Pd₇Zr in I4/mmm; r2SCAN (remark: metallic, and in good metals electrons carry most of the heat); bulk over shear modulus 2.67; longitudinal sound speed 4.91 km/s; transverse sound speed 2.45 km/s; mean sound speed 2.75 km/s; Debye temperature 329 K; minimum lattice thermal conductivity 0.88 W/(m K)
TiAl₂Br₈ in Pnnm; r2SCAN+U+rVV10; bulk over shear modulus 1.81; longitudinal sound speed 2.31 km/s; transverse sound speed 1.30 km/s; mean sound speed 1.45 km/s; Debye temperature 138 K; minimum lattice thermal conductivity 0.28 W/(m K)